DFT results

- SiAsSe (Pnna), (001) surface: r²SCAN+rVV10 surface formation energy 0.15 J m-2
- Ho2O2S (holmium oxysulfide) (P-3m1), (01-11) surface plane: r²SCAN surface formation energy 0.85 J m-2
- Pd3Pb2S2 (R-3m), (0001) surface plane: r²SCAN+rVV10 surface formation energy 0.63 J m-2
- palmierite-type strontium orthovanadate, (0001) surface plane: r²SCAN surface formation energy 0.81 J m-2
- Hf2NbAl (P4/mmm), (103) surface: r²SCAN surface formation energy 2.06 J m-2
- Sn3Te4 (Pm-3m), (310) surface plane: r²SCAN+rVV10 (remark: perhaps lowered by a distortion) surface formation energy 0.24 J m-2
- Nb5Ga3 (I4/mcm), (001) surface plane: r²SCAN surface formation energy 2.23 J m-2
- chalcopyrite zinc tin arsenide, (116) surface plane: r²SCAN surface formation energy 0.74 J m-2
- LiSr2Fe2N3 (C2/c), (010) surface: r²SCAN surface formation energy 1.15 J m-2
- double perovskite Sr2CaMoO6, (11-1) surface plane: r²SCAN surface formation energy 1.04 J m-2
- SrSn3Se4 (Pm), (111) surface plane: r²SCAN+rVV10 surface formation energy 0.45 J m-2
- LiMg3Pb2 (Pn-3m), (211) surface: r²SCAN surface formation energy 0.54 J m-2
- CdZn2O3 (Cmc21), (010) surface plane: r²SCAN surface formation energy 1.02 J m-2
- Sc4C5 (Pbam), (201) surface: r²SCAN surface formation energy 1.15 J m-2
- Ca2LaCuF8 (I4/mmm), (112) surface plane: r²SCAN surface formation energy 0.45 J m-2
- Cs2AgYBr6 (I4/m), (112) surface plane: r²SCAN surface formation energy 0.19 J m-2